DFT results

Compound & Space group & System & Theory & Remark & Result \\
\hline
α-aluminum oxide & R-3c & substitutional vanadium on the aluminum site, charge +1, spin 1/2, about C1 symmetry, nucleus: O with 3 Al at 1.87 to 2.00 Å and 1 V at 1.91 Å, 1.91 Å from the atom with the most spin & PBEsol on HSE06 geometries & - & ¹⁷O Fermi contact term 2.89 MHz; axial component of the ¹⁷O hyperfine tensor, (A∥ − A_iso)/2 -6.64 MHz; ¹⁷O CQ 2.71 MHz; Voronoi spin population of the atom 0.035 electrons \\
monoclinic HfO2 & P21/c & In on Hf's site next to N on O's site, charge -1, spin 1/2, on the O site with 3 Hf at a mean 2.08 Å, about C1 symmetry, nucleus: O with 4 Hf at 2.13 to 2.25 Å, 2.94 Å from the atom with the most spin & r2SCAN on HSE06 geometries & this charge is never the stable one; in a test radical the isotropic part was over 25% off the all-electron value & ¹⁷O Fermi contact term -6.59 MHz; axial component of the ¹⁷O hyperfine tensor, (A∥ − A_iso)/2 -2.82 MHz \\
HZO & Pc & complex formed by substitutional lanthanum on the zirconium site and substitutional lanthanum on the zirconium site, polar orthorhombic phase, Hf and Zr in alternate (001) planes, charge -1, spin 1/2, about C1 symmetry, nucleus: O with 1 O at 2.06 Å, 1 Hf at 2.08 Å, 1 Zr at 2.12 Å and 1 La at 2.30 Å, with the most spin & DD-PBE0 on HSE06 geometries & this charge is never the stable one & ¹⁷O Fermi contact term -56.8 MHz; axial component of the ¹⁷O hyperfine tensor, (A∥ − A_iso)/2 -84.6 MHz; ¹⁷O CQ -8.55 MHz; Voronoi spin population of the atom 0.511 electrons \\
beta-gallium(III) oxide & - & complex formed by substitutional zinc on the gallium site and lithium at an interstitial site, charge +1, spin 1/2, on the Ga site with 4 O at a mean 1.84 Å, about C1 symmetry, nucleus: O with 2 Ga at 1.90 to 2.01 Å and 1 Zn at 1.92 Å, with the most spin & DD-PBE0 on HSE06 geometries & - & ¹⁷O Fermi contact term -81.8 MHz; axial component of the ¹⁷O hyperfine tensor, (A∥ − A_iso)/2 -101 MHz; ¹⁷O CQ -8.16 MHz; Voronoi spin population of the atom 0.631 electrons \\
monoclinic zirconium dioxide & P2_1/c & complex formed by substitutional germanium on the zirconium site and a vacant oxygen site, charge +1, spin 1/2, on the O site with 3 Zr at a mean 2.09 Å, about C1 symmetry, nucleus: O with 1 Ge at 1.82 Å and 2 Zr at 2.07 to 2.18 Å, 1.82 Å from the atom with the most spin & HSE & this charge is never the stable one & ¹⁷O Fermi contact term -43.2 MHz; axial component of the ¹⁷O hyperfine tensor, (A∥ − A_iso)/2 -12.1 MHz; ¹⁷O CQ -3.88 MHz; EFG asymmetry (Vxx − Vyy)/Vzz 0.16; Voronoi spin population of the atom 0.074 electrons; PAW-sphere s spin population of the atom 0.005 electrons \\